{"formula": "Cu alloyed with Be (T = 900 K)", "xc": "r2SCAN meta-GGA", "GB segregation free energy [eV]": -0.416, "E_seg at the most stable site [eV]": -0.595, "change in crystal volume due to one solute atom [Å^3]": -2.80}
{"formula": "hexagonal TaS₂ (0001)/rock-salt LiF (100) interface", "xc": "r2SCAN+rVV10 with HSE06 band edges", "remark": "this method failed a lab check: a barrier's change between two metals on one substrate", "electron injection barrier [eV]": 8.82, "hole injection barrier [eV]": 3.03}
{"formula": "hexagonal MoSe₂ (0001)/cubic CsCl (110) junction", "xc": "r2SCAN+rVV10 with HSE06 band edges", "valence band discontinuity ΔEv (positive if higher in MoSe₂) [eV]": 1.57, "conduction band discontinuity ΔEc (positive if higher in MoSe₂) [eV]": -3.61}
{"formula": "Al₀.₈₇₅In₀.₁₂₅As/GaAs interface on a (001) GaAs substrate", "xc": "HSE06 + SOC", "conduction band discontinuity ΔEc (positive if higher in GaAs) [eV]": -0.135, "valence band discontinuity ΔEv (positive if higher in Al0.875In0.125As) [eV]": -0.430, "theoretical bandgap of Al0.875In0.125As [eV]": 1.87, "theoretical bandgap of GaAs [eV]": 1.30}
{"formula": "a-La₂Sn₂O₇ in contact with GaN", "xc": "dielectric-dependent PBE0", "remark": "a learned potential made the glass", "theoretical gate dielectric bandgap [eV]": 4.46}
{"formula": "cubic BaO (100)/tetragonal HfO₂ (001) junction", "xc": "r2SCAN+rVV10 with HSE06 band edges", "valence band discontinuity ΔEv (positive if higher in BaO) [eV]": 2.66, "conduction band discontinuity ΔEc (positive if higher in BaO) [eV]": -0.413}
{"formula": "MAX-phase Zr₂InN", "xc": "r2SCAN meta-GGA", "heat of formation [eV per atom]": -1.2}
{"formula": "cubic NiAl (110)/cubic Rb₂Te (110) interface", "xc": "r2SCAN+rVV10 with HSE06 band edges", "remark": "this method failed a lab check: a barrier's change between two metals on one substrate", "electron injection barrier [eV]": 0.206, "hole injection barrier [eV]": 2.31}